wurtzite ZnO, S incorporated on the O sublattice neighboring N incorporated on the O sublattice, charge 0, spin 1/2, about Cs symmetry, nucleus: Zn with 3 O at 1.96 Å and 1 S at 2.29 Å, 5.22 Å from the atom with the most spin | r²SCAN on HSE06 geometries (remark: the isotropic part lacks core polarization) | ⁶⁷Zn Fermi contact parameter a 1.39 MHz | ⁶⁷Zn anisotropic hyperfine constant b (A∥ = a + 2b) 1.68 MHz